DFT results

## an O vacancy with added Se near the interface of amorphous SiO2 on amorphous InGaZnO4 (model 2), 1.2 Å into the amorphous InGaZnO4 from interface 1
HISS results
remark: one site in one model; not checked against measurements
energy released on binding a free Se atom, with the defect in charge state 0 both before and after: 3.99 eV
Se binding energy with EF at the conduction band edge of a-InGaZnO4 (free-atom reference, positive = bound): 3.99 eV